F_O-H_i in rhombohedral perovskite AlLaO3 (charge state 0, C1 symmetry) was studied in PBEsol at r2SCAN's lattice, where its H-Al bond distance at the defect in the 80-site cell with one k-point equals 1.878 angstrom and its F-Al bond distance at the defect in the 80-site cell with one k-point equals 1.907 angstrom.
The band of the Al-O stretch of O bonded to Al, Ga and Zn (mixed with the Ga-O stretch of O bonded to Al, Ga and Zn; skeletal bend at Zn bonded to five O; one mode per cell) at the reacting site before the step AlMe2* → AlMe* + Me* (earlier: AlMe3 monomer dissociates at its bond to Me) on amorphous InGaZnO4 with no adsorbates (lateral cell size 1.2 nm²) was studied in r2SCAN+rVV10 (remark: one small patch, and a learned potential made the glass), where its average interatomic distance in the bonds that stretch equals 1.765 angstrom, its Cartesian force constant of the bonded pair projected onto the bond axis equals 14.7 eV/Å² and its fraction of the band's vibrational character from the assigned motion equals 43 %.
Within r2SCAN-D4/SMD//B3LYP-D4, the aqueous cleavage of the Si-Si bond of Si(OH)3-SiH2CH3 (a cluster model of carbon-doped silicon) by HF (3 additional explicit water molecules, 1 M etchant, associative mechanism) (remark: this method missed its lab check; the change with temperature is unreliable) is found to have a log10 of the Eyring rate constant per bond (s⁻¹) at 80 °C and 1 M etchant of -3.0.
Mg_Ga-V_N in gallium nitride (GaN) (μ_tot(q = +1) = 1 μB, μ_tot(q = 0) = 0 μB) was studied in DD-r2SCAN (remark: one charge is never the lowest (negative U); from an extrapolated curve; such barriers missed their lab check, and real ones can be far lower), where its height of the crossing point above the initial-state minimum in the configuration coordinate diagram, hole capture at q = 0 equals 0.01 eV.
Within DFT-r2SCAN, an O atom (bonded to 3 Hf at 2.01 to 2.12 Å; 2.9 Å from the defect's centre; 3.4 Å into the monoclinic HfO2(001) from the electrode's outer plane) at N on O's site (1.7 Å into the monoclinic HfO2(001) from the electrode's outer plane) in a stack of monoclinic HfO2(001) between Ti3AlC(001) electrodes (remark: one small model of the interface; atoms move off their sites; the stack's own moments are left out) is found to have a ground-state Bader charge of O of -1.34 e and an on-site electron population difference, core-hole state minus ground state, in bands within ~1 eV of EF of 0.00.
Within RPBE on r2SCAN geometries, Zn diffusion via vacancies in titanium aluminum carbide (Ti2AlC) in P63/mmc (on the Al sublattice, in a pair with one Al vacancy) (remark: not checked against measurements; activation energies built on it missed their lab check) is found to have a migration energy in the (001) plane of 0.82 eV and an E_saddle,max (solute hops) − E_min (solute–vacancy pair) of 0.56 eV.
Within r2SCAN ΔSCF, an O atom (neighbours Ga at 1.85 Å (which has 4 O), Ga at 1.87 Å (4 O), Ga at 2.04 Å (5 O); 2.33 Å from the defect) at interstitial H (charge -1; as H on metal; nearest metals Ga at 1.5 Å, Ga at 2.7 Å, Ga at 2.9 Å, In at 3.2 Å and Ga at 3.3 Å) in amorphous indium-gallium oxide (1:5 In:Ga) (remark: not checked against measurements; a learned potential made the glass; usually not the lowest form at this charge; includes a lasting rearrangement of the glass; without the cell's charged background, about 0.2 eV higher per unit of positive charge) is found to have an O 1s XPS binding energy shift vs. the mean over O atoms in the defect-free film of -0.22 eV.
the gas-phase dissociative ionization e⁻ + SnMe3(NiPr2) → SnMe3 + NiPr2⁺ (rearranged) + 2 e⁻ was studied in ωB97M-V//ωB97X-D3(BJ) (remark: not checked against measurements), where its thermochemical threshold Eth(0 K) equals 7.28 eV.
Os migration by the vacancy mechanism in AuAl2 in Fm-3m (on Al's site, paired with a vacancy of Al) was studied in RPBE on r2SCAN geometries (remark: the same calculation in r2SCAN missed its lab check), where its activation energy of diffusion at a fixed vacancy concentration equals 0.61 eV.
Within PBEsol on r2SCAN+rVV10 geometries, perovskite CaTiO3 with 2 K for Ca and 1 O vacancy in 8 formula units (lowest arrangement found, stress-free, space group Pm, pseudocubic axes a ≤ b ≤ c) (remark: not checked against measurements) is found to have an average Born effective charge of Ti along the a axis of 6.49 e, an average Ti Born charge Z* parallel to b of 6.78 e, a mean titanium Born dynamical charge along c of 6.58 e, an average Born effective charge of O along the a axis of -3.02 e, an average O Born charge Z* parallel to b of -3.10 e and a mean oxygen Born dynamical charge along c of -3.02 e.
A Zn atom (bonded to 4 O; 3.61 Å from the defect) at an O vacancy holding one H (charge +1; as H on metal; the missing O was bonded to 1 Ga and 3 Zn; nearest metals Ga at 1.9 Å, Zn at 2.0 Å, Zn at 2.5 Å, Zn at 2.6 Å and Zn at 3.5 Å) in amorphous gallium-zinc oxide (1:2 Ga:Zn) was studied in DFT-r2SCAN (remark: such values missed their lab check; a learned potential made the glass), where its ⁶⁷Zn NMR quadrupolar coupling parameter C_Q equals -20.7 MHz and its EFG asymmetry parameter η equals 0.47.
the formation of 2 H* from surface-bound H2 on the (211) facet of Rh with CH2CHCH2 already adsorbed at an areal density of 2.8 nm⁻² (simulation cell of 1.07 nm² in the surface plane) was studied in optB88-vdW//rev-vdW-DF2 (remark: the same calculation in rev-vdW-DF2 missed its lab check on clean surfaces' barriers; an adsorbed state may be short-lived; it may split as it lands; the barrier may be too high, as the path starts above the reactants' lowest state), where its ETS − EIS, with the adsorbed reactant as initial state equals 0.36 eV.
An O atom (bonded to 3 Ga; to 2 Ga and 1 Zn without the defect; 2.77 Å from the defect) at interstitial H (charge +1; as a hydroxyl; nearest metals Ga at 2.4 Å, Ga at 2.5 Å, Zn at 2.5 Å, Ga at 2.6 Å and Ga at 3.4 Å) in amorphous Ga-Zn oxide (Ga:Zn = 2:1) was studied in HSE06 on r2SCAN geometries (remark: such values missed their lab check; a learned potential made the glass; includes a lasting rearrangement of the glass), where its oxygen-17 quadrupolar coupling C_Q equals 6.01 MHz.
Within RPBE//rev-vdW-DF2, dmap* + CH3CH2OH* → Hdmap* + CH3CH2O* on Cu(111) (Hdmap: 1-dimethylamino-2-propanol, dmap: 1-dimethylamino-2-propoxide) (remark: not checked against measurements) is found to have a reaction energy with each species adsorbed separately of 0.08 eV.
Within LAK on r2SCAN geometries, an O atom (bonded to 3 Ga; 2.70 Å from the defect) at an O vacancy holding two H (charge +2; as one H on metal and a hydroxyl; the missing O was bonded to 3 Ga; nearest metals Ga at 1.8 Å, Ga at 2.0 Å, Ga at 2.2 Å, Ga at 3.1 Å and Zn at 3.6 Å) in amorphous gallium-zinc oxide (5:1 Ga:Zn) (remark: such values missed their lab check; a learned potential made the glass) is found to have an oxygen-17 quadrupolar coupling C_Q of 4.29 MHz.
Within DFT-HSE06, the Hg_Al defect in aluminum nitride (AlN) (charge 0, spin 1/2, about C3v symmetry, nucleus: N with 4 Al at 1.89 Å, 2.86 Å from the atom with the most spin, mean of 3 alike) is found to have an a_iso(¹⁴N) of 2.93 MHz, a ¹⁴N dipolar HFCC A_dip (A∥ = A_iso + 2A_dip) of 2.12 MHz, a CQ(¹⁴N) of -0.08 MHz, a Voronoi spin population of the atom of 0.037 electrons, a local s-channel spin population (PAW-sphere projection) of 0.002 electrons and a p-projected spin magnetization within the atom's PAW sphere of 0.027 electrons.
two parallel MoSi2N4 layers sliding from AbBcBbA BcCaCcB to AbBcBbA CaAbAaC registry (strain: -4% biaxial, stacking order: bottom → top, anions: uppercase) was studied in optB86b-vdW (remark: not checked against measurements), where its formation energy of a shear domain wall within the FK model equals 1.395 eV/nm, its γDW (tensile, Frenkel-Kontorova) equals 2.432 eV/nm and its tensile DW width (FK model) equals 14.81 nm.
the transition state for diffusion of N into the Al-terminated NiAl(100) surface (the most weakly bound atom of an adsorbed layer of 10.6 N atoms/nm² (7 per cell), with the others left on the surface, between its most stable site on the surface and that up to 2.15 Å deep) was studied in rev-vdW-DF2, where its Δr_max of the host atoms (due to all N in the cell) equals 1.02 angstrom and its lattice distortion energy of the host per cell, induced by all N atoms together equals 1.99 eV.
An In atom (with a share of the trapped electrons; neighbours O at 2.12, 2.21 and 2.28 Å; nearest metal In at 3.28 Å; 3.05 Å from the defect) at an O vacancy holding one H (charge -1; as H on metal; the missing O was bonded to 2 In and 1 Ga; nearest metals Ga at 1.9 Å, In at 2.2 Å, In at 2.3 Å, In at 3.0 Å and In at 3.6 Å) in amorphous indium-gallium oxide (2:1 In:Ga) was studied in HSE06 ΔSCF on r2SCAN geometries (remark: not checked against measurements; a learned potential made the glass; it may ionize in a larger cell; metals trap two of the electrons, and in HSE06 such forms are almost never as stable as charge +1; includes a lasting rearrangement of the glass; without the cell's charged background, about 0.2 eV higher per unit of positive charge), where its In 3d XPS binding energy shift vs. the mean over In atoms in the defect-free film equals -0.64 eV.
TS2 for aqueous cleavage of the Si-Si bond of Si(OH)3-Si(SiH3)3 (silicon cluster model) by HF (3 further explicit waters, etchant at 1 mol/L, associative path; at this point: Si-Si breaks) was studied in B3LYP-D4/C-PCM, where its length of the Si–Si bond to the leaving group equals 3.082 angstrom and its imag. freq. (abs. value) equals 48 1/cm.
Within DFT-HSE06, a gallium dangling bond back-bonded to three arsenic atoms near the interface of HfO2 with the (110) surface of GaAs (1.0 Å into the GaAs from interface 2, the lower (110) face of GaAs against HfO2, total charge 0, reaction: Ga• + NH3 → Ga-NH2 + H) (remark: one path at one site in one model; the released atom ends up bonded, not free; not checked against measurements) is found to have a saddle-point energy relative to the neutral dangling bond and NH3 at infinite separation of 1.27 eV and an energy of the final state with respect to the neutral dangling bond plus free NH3 of 0.29 eV.
Within DFT-HSE06, Sn_Zn near the a-Al2O3/a-InGaZn4O7 interface (5-coordinated site (all O) in amorphous InGaZn4O7, 3.7 Å away from interface 2) (remark: one site in one model; shallow levels aren't counted) is found to have a most stable charge state over the full EF range of the a-InGaZn4O7 bandgap of 2 e.
La on Al's site in Al4Sb3As in P-43m (an ordered alloy, with the pure elements as reservoirs) was studied in DFT-HSE06 (remark: a hybrid suits this metal reservoir poorly; not checked against measurements), where its E_form (EF at midgap) equals 0.00 eV, its lowest-formation-energy charge state at midgap equals 0.00 e and its defect formation energy at the valence band maximum (q = 0) equals 0.00 eV.
A Mn atom (in C7H9Mn; bonded to 5 C, and to 2 O of the surface) of the adsorbed product of the step O-H* + Mn(EtCp)2 → O-Mn(EtCp)* + EtCpH on α-cristobalite SiO2(101) surface with 4.9 single silanol groups per nm² (at a coverage of 0.61/nm²) was studied in HSE06 ΔSCF on r2SCAN+rVV10 geometries (remark: its lab check passed, but had no case like this; its calibration, in a metal, may not carry over; the product may have lower forms; less sure, as electrons probably drifted into a level that the hole pulls down; about the mean of a spin-split line; less sure for a transition metal in a compound), where its Mn 2p3/2 BE (vs. E_vac of the adsorbate-free surface, one-point calibration to experiment) equals 646.36 eV.
Within rev-vdW-DF2, the elementary step HfF4* → HfF3* + F* on the Si-terminated (210) surface of HfSi (cell with b < c < a) is found to have a length of the breaking Hf-F bond in the transition state of 3.46 angstrom, an imaginary frequency of the transition state (magnitude, rigid slab) of 13 1/cm, a transition-state net Bader charge of the adsorbate of -0.50 e and a change in forward activation energy on including zero-point energy of -0.01 eV.
A periodically ordered alloy containing 1 Mg_In per 8 In lattice sites in indium phosphide (InP) in F-43m (F-43m In7MgP8 simulation cell, zero net charge) was studied in DFT-PBEsol, where its average cell edge a reduced to the host unit cell equals 5.865 angstrom.
Sc_Zr-Y_Zr in monoclinic O2Zr (charge -1, spin 1/2, about C1 symmetry, nucleus: Y with 7 O at 2.16 to 2.36 Å, part of the defect, 2.36 Å from the atom with the most spin) was studied in r2SCAN on HSE06 geometries (remark: this charge is never the stable one), where its Voronoi spin population of the atom equals -0.006 electrons.
Migration of the O interstitial in tantalum nitride (Ta4N5) in I4/m was studied in RPBE on rescaled r2SCAN geometries (remark: not checked against measurements), where its Em (3D diffusion, without ZPE) equals 2.28 eV and its ZPE-corrected 3D migration barrier (ZPE from r2SCAN) equals 2.25 eV.
C at the coincidence interface of Rh(111) with TiN(001) (one solute atom per 1.00 nm², matched at 16:11 surface cells, rotated by 4.3°, TiN strained by 2.4% and -0.8%) was studied in DFT-PBEsol (remark: not checked against measurements; an idealized interface, with no sites tried inside the TiN), where its segregation energy from interstitial solution in bulk rhodium to the energetically most favourable site (negative if bound) equals -0.83 eV.
The Cr_Ge defect in tetragonal GeO2 (μ_tot(q = 0) = 2 μB, μ_tot(q = -1) = 3 μB) was studied in DFT-r2SCAN (remark: such values missed their lab check), where its ΔE_rel at q = 0, initial geometry q = -1 equals 0.76 eV, its Huang-Rhys parameter for charge state 0, from the relaxed geometry of charge state -1 equals 9.4, its effective vibrational energy ħΩ of the charge 0 state along the 0/-1 configuration coordinate equals 74 meV, its ΔE_rel at q = -1, initial geometry q = 0 equals 0.78 eV, its Huang-Rhys parameter for charge state -1, from the relaxed geometry of charge state 0 equals 9.6 and its effective vibrational energy ħΩ of the charge -1 state along the 0/-1 configuration coordinate equals 76 meV.
Within DD-PBE0 on HSE06 geometries, Ba on Hf's site next to Sn on Hf's site in monoclinic HfO2 in P21/c (charge -1, spin 1/2, about C1 symmetry, nucleus: O with 3 Hf at 2.05 to 2.11 Å, 2.61 Å from the atom with the most spin) is found to have an a_iso(¹⁷O) of -7.78 MHz, a ¹⁷O dipolar hyperfine coupling T (A∥ = a_iso + 2T) of -4.74 MHz, an e²qQ/h for ¹⁷O of -0.69 MHz and a Voronoi spin population of the atom of 0.026 electrons.
A freestanding [110]-oriented nanowire, 0.47 nm in diameter, of Al-Ti compound Al3Ti in I4/mmm (D0₂₂ phase, 6 atoms per 1D unit cell, Al4Ti2) was studied in RPBE on rescaled r2SCAN geometries (remark: not checked against measurements; partly reconstructed from the ideal cut), where its energy per atom relative to the bulk crystal at 0 K (excess atoms referenced to Ti metal) equals 1.417 eV/atom and its surface energy per nominal area at 0 K (excess atoms referenced to Ti metal) equals 1.66 J/m2.